DFT-r2SCAN gives the (100) surface of ScRuPtSn [I-4m2] (6.4 Å film) a surface energy per unit area of 1.70 J/m².